Calculated properties

According to N12-SX, ordered Cs₀.₅Rb₀.₅Te₀.₅Se₀.₅ in P3m1 has a calculated bandgap of 1.63 eV.

According to HSE12s, Fe₂Ni in C2/m has a calculated bandgap of 0.00 eV.

At the optB88-vdW level, Pb₂SnZnS₄ in Pm shows a calculated bandgap of 1.14 eV.

At the HSE06 level, MoPd₂ in Immm (on the lattice of TiPd2) shows a calculated bandgap of 0.00 eV.

According to HSE06, AgGaO₂ in I4̄2d has a calculated bandgap of 1.62 eV. When AgGaO2 (β, cristobalite type) is measured, the band gap is 2.18 eV.

At the vdW-DF-cx level, ordered Hf₀.₅Zr₀.₅O₂ in P4̄m2 (+4.5% shear strain between [001] and [110]) shows a calculated bandgap of 4.14 eV.

At the r2SCAN level, Na₂AgF₃ in Immm shows a calculated bandgap of 1.91 eV.

According to PBEsol+SOC, HfAg₂ in P4/nmm has a calculated bandgap of 0.00 eV.